With PBEsol+SOC, we obtain for NiPt2Cu3 [Pmmm, No. 47] an electronic density of states near the Fermi level (within about 0.2 eV) of 0.875 states/eV per atom, a largest on-site spin moment of 0.548 μB and a magnitude of the largest atomic orbital magnetic moment of 0.058 μB. Calculations on Mg2AsBiO6 [R3, No. 146] (on the lattice of Mg2ScBiO6) with r2SCAN yield a mean NN distance of 1.941 Å and an As-site bond length averaged over the 6 nearest neighbours of 1.871 Å. With HSE06, we obtain for LaInTeSe [Pm, No. 6] (on the lattice of LaAlTeSe) (remark: doubtful: a control may not isolate what it is meant to, or may not be quite as described) a computed minimum vertical band gap of 0.840 eV. Calculations on In2B4P3Sb3 [P3m1, No. 156] with PET-OMAD-S (machine-learned potential) yield a B0 of 72 GPa. With r²SCAN+D3(BJ), we obtain for C4H20Cl6Ir2O6 [P-1, No. 2] (+3% uniaxial strain along [100]) (remark: doubtful) a reciprocal of the direction-averaged inverse hole effective mass of 7.573 m0. With rVV10, we obtain for VPt3S3Se5 [P3m1, No. 156] an a-axis lattice constant of 3.676 Å, a lattice constant c of 21.42 Å, a density of 7.468 g/cm³ and a mean NN distance of 2.504 Å. With PBEsol, we obtain for TaNbAs2 [P3m1, No. 156] an electronic density of states near the Fermi level (within about 0.2 eV) of 1.179 states/eV per atom. Calculations on AgInTeS [I212121, No. 24] (+2% uniaxial strain along [100]) with PBEsol yield a computed VBM–CBM gap of 0.15 eV. Calculations on BaCdAsF [P4/nmm, No. 129] with HSE06 yield a computed VBM–CBM gap of 1.69 eV. With PET-OMat-S (machine-learned potential), we obtain for GdAlH6 [R-3m, No. 166] a B0 of 67 GPa. With r2SCAN, we obtain for Ir2Ga5 [C2/c, No. 15] an a-axis lattice constant of 13.12 Å, a b-axis lattice constant of 4.779 Å, a lattice constant c of 7.463 Å, a density of 10.73 g/cm³, a mean NN distance of 2.510 Å and a lattice angle β of the conventional cell of 104.1 °. With r2SCAN, we obtain for Fe2Co3Pt4 [C2/m, No. 12] an average volume per atom of 13.4 Å³/atom. With r2SCAN, we obtain for KPbTa2O6 [Fm-3m, No. 225] (-2% uniaxial strain along [110]) a density of 9.027 g/cm³, a mean NN distance of 2.164 Å, a shortest center-to-vertex distance in the Pb coordination polyhedron of 2.790 Å, a distance from Pb to its farthest first-shell neighbor of 2.877 Å and an average transverse strain of 0.659 %. With PBEsol, we obtain for SrN6 [P21/m] (+1.5% uniaxial strain along [100]) a strong-absorption onset (α = 10 μm⁻¹) of 4.274 eV, an optical reflectivity at a wavelength of 589 nm of 13.54 %, a real part of the complex refractive index at 589 nm of 2.164, a 589 nm extinction coefficient of 0.000, a real part of the complex refractive index at 193 nm of 0.555 and a 193 nm extinction coefficient of 1.746. Calculations on W2NbS2Se2Te2 [P3m1] with LDA (remark: doubtful: it includes the strain energy of another functional's geometry) yield a ΔHf of -0.62 eV/atom. Calculations on Ta3W2 [I4/mmm, No. 139] with EAM (force field) yield an average volume per atom of 17.0 Å³/atom. Calculations on HgGa6Al [P4/mmm, No. 123] (at 10 GPa) with r2SCAN yield a density of 8.200 g/cm³, a mean NN distance of 2.739 Å and a Hg-site bond length averaged over the 12 nearest neighbours of 2.920 Å. With r2SCAN, we obtain for SbAs3S4Te2 [Cm, No. 8] (on the lattice of SbGa3S4Te2) an electron effective mass m* of 0.56 m0. With AM05, we obtain for LiCu3ZrTe4 [P-43m, No. 215] a lowest ω_opt(Γ) (< 0 if imaginary) of 58.93 cm-1. Calculations on MoN [I4/mmm, No. 139] (on the lattice of CrN) with PBEsol+DMFT yield a largest long-lived d-shell local moment in the paramagnetic state of 0.121 μB, a maximum instantaneous local moment of a d shell of 1.657 μB and a quasiparticle mass enhancement of 1.150. With PBE0@PBE, we obtain for AlB5N6 [P3m1, No. 156] a computed VBM–CBM gap of 5.30 eV. With LAK, we obtain for Sc3IrO6 [R-3, No. 148] (remark: doubtful) a reciprocal of the direction-averaged inverse hole effective mass of 2.413 m0. Calculations on ZrSnS4 [P-4m2, No. 115] (-2% uniaxial strain along [001]) with r2SCAN yield an elastic strain energy of 1.549 meV atom⁻¹ and an axial stress under uniaxial loading (tensile positive) of -1.002 GPa. Calculations on Co3Ni7 [Amm2, No. 38] (+1% uniaxial strain along [100]) with PBEsol yield an electronic density of states near the Fermi level (within about 0.2 eV) of 1.282 states/eV per atom, a spin polarization ratio near the Fermi energy of -75.77 %, a largest on-site spin moment of 1.694 μB, an elastic strain energy of 0.575 meV atom⁻¹ and an axial stress under uniaxial loading (tensile positive) of 1.936 GPa.